{"compound": "La3O2S", "space_group": "#164", "method": "r²SCAN", "formation energy [eV/atom]": -2.80}
{"compound": "NaGaIn2Cl6", "space_group": "#148", "method": "r²SCAN", "formation energy [eV/atom]": -1.32}